Computed values

Within LDA, CuIr3 in No. 65 is found to have a density of states within about 0.2 eV of the Fermi level of 1.530 states/eV per atom and a mean Fermi velocity of 3.172 10⁵ m/s. Within LDA, GaAlAs2 in No. 166 is found to have a volume of 18 Å³/atom. Mg2CuInSe4 in Cm was studied in HSE06 (remark: doubtful), where its hole mass (harmonic mean over directions) equals 0.451 m_e. Within PBEsol, NbPt4 in No. 87 (remark: without LO-TO splitting) is found to have a highest zone-center phonon of 180 cm-1. Within r2SCAN, HfTiMo6 in No. 65 is found to have a density of states within about 0.2 eV of the Fermi level of 0.800 states/eV per atom. Mg4La2AlInO2 in No. 139 was studied in HISS, where its calculated band gap equals 0.0 eV. Within TPSS, CdGa in P-6m2 is found to have a volume of 21 Å³/atom. K2TeO3 in No. 150 was studied in DD-r2SCANH, where its calculated smallest direct gap equals 6.699 eV.